slab model of the monoclinic HfO₂ (001) surface (P21/c, free-standing, 6 cation layers), 2×1 cell, bare, doped with 1 Al for Hf and 1 interstitial H per 53 Å² cell, dopants in the middle layers by r2SCAN+rVV10 (remark: not checked against measurements) → mean effective coordination number of Al 5.6, mean bond length of Al 1.934 Å, mean Bader charge of Al 2.52 e, shortest distance from Al to H 2.30 Å, mean change in the bond vectors far from the dopants 0.02 Å
slab model of the monoclinic ZrO₂ (-111) surface (P21/c, free-standing, 6 cation layers), bare, doped with 1 Al for Zr and 1 interstitial H per 44 Å² cell, dopants in the outermost cation layer by r2SCAN+rVV10 (remark: not checked against measurements) → mean effective coordination number of Al 4.9, mean bond length of Al 1.874 Å, mean Bader charge of Al 2.50 e, shortest distance from Al to H 4.15 Å, mean change in the bond vectors far from the dopants 0.02 Å